HCOO-covered Rh(100), supercell area of 1.16 nm² | rev-vdW-DF2 (remark: a forced packing, past saturation) | work function at a coverage of 11.2 per nm² 6.93 eV | adsorbate Bader charge, averaged over the adlayer, at 11.2 adsorbates/nm² -0.44 e | work function at a coverage of 12.0 per nm² 7.24 eV | adsorbate Bader charge, averaged over the adlayer, at 12.0 adsorbates/nm² -0.44 e
adsorbed CHC on Al/Cu-terminated η2-CuAl(001), axes b < c < a, supercell area of 1.23 nm² | rev-vdW-DF2 (remark: the surface itself rearranges) | work function at a coverage of 4.1 per nm² 3.93 eV | adsorbate Bader charge, averaged over the adlayer, at 4.1 adsorbates/nm² -1.52 e | work function at a coverage of 5.7 per nm² 3.69 eV | adsorbate Bader charge, averaged over the adlayer, at 5.7 adsorbates/nm² -1.58 e | work function at a coverage of 8.1 per nm² 3.38 eV | adsorbate Bader charge, averaged over the adlayer, at 8.1 adsorbates/nm² -1.45 e
Ag(111) slab, initially bare, with F surface coverage of 20.8 atoms per square nanometre, 0.86 nm² supercell | r2SCAN+rVV10 (remark: a rebuilt layer, which a real surface needn't reach; this method missed its lab check on level shifts) | vacuum level relative to the Fermi level 7.01 eV | work function change relative to the unmodified surface 2.51 eV
an adlayer of CHC on Al-terminated D023-ZrAl3(110), 1.47 nm² cell | rev-vdW-DF2 (remark: the surface itself rearranges; may be far too high, as forms that rebuild the surface were set aside) | work function at a coverage of 12.2 per nm² 3.44 eV
TaSi2 (P6222), free-standing 1.07 nm diameter [2-1-10] nanowire, 30 atoms per repeat, as Ta10Si20 | RPBE on rescaled r2SCAN geometries (remark: this method missed its lab check on elements' work functions; partly reconstructed from the ideal cut) | workfunction ϕ 4.33 eV